Computed values

Q: What does CCSD(T)//ωB97X-D3(BJ) give for the gas-phase ion-pair formation e⁻ + WO2Me → W(O)Me⁺ + O⁻ + e⁻ (remark: not checked against measurements; some of this molecule's thresholds have a large triples correction)?
A: The thermodynamic threshold (T = 0 K) is 13.55 eV.

Q: What does r2SCAN-D4//ωB97X-D3(BJ) give for the gas-phase electron-impact dissociative ionization e + CF3OCF3 → CF3OCF2⁺ + F + 2e (parent molecule: bis(trifluoromethyl) ether)?
A: The thermodynamic threshold (T = 0 K) is 13.38 eV.

Q: What does PBE0-D3(BJ)//ωB97X-D3(BJ) give for the gas-phase ion-pair formation e⁻ + SiEtF2 → SiEtF⁺ + F⁻ + e⁻ (remark: not checked against measurements)?
A: The thermodynamic threshold (T = 0 K) is 10.36 eV.

Q: What does CCSD(T)//ωB97X-D3(BJ) give for the gas-phase dissociative electron attachment e⁻ + SbFBr2 → SbBr2 + F⁻ (remark: not checked against measurements)?
A: The thermodynamic threshold (T = 0 K) is 1.25 eV.

Task: estimate the ωB97M-V//ωB97X-D3(BJ) result for the gas-phase electron-impact dissociative ionization e + ZnF(NH2) → Zn(NH2)⁺ + F + 2e (remark: not checked against measurements).
Answer: thermodynamic threshold (T = 0 K) 13.37 eV

Q: What does B2GP-PLYP-D3(BJ)//ωB97X-D3(BJ) give for the gas-phase ion-pair formation e⁻ + Mg(OH)(OiPr) → Mg(OH)⁻ + OiPr⁺ (rearranged) + e⁻ (remark: not checked against measurements)?
A: The thermodynamic threshold (T = 0 K) is 8.67 eV.

Q: What does B2GP-PLYP-D3(BJ)//ωB97X-D3(BJ) give for the gas-phase dissociative electron attachment e⁻ + Sn(OH)(dmamp) → Sn(dmamp)⁻ (rearranged) + OH (dmamp: 1-dimethylamino-2-methyl-2-propoxo) (remark: not checked against measurements)?
A: The thermodynamic threshold (T = 0 K) is 3.84 eV.

Q: What does CCSD(T)//ωB97X-D3(BJ) give for the gas-phase ion-pair formation e⁻ + BMe2(SiCl3) → BMe2⁺ + SiCl3⁻ + e⁻ (remark: not checked against measurements)?
A: The thermodynamic threshold (T = 0 K) is 7.02 eV.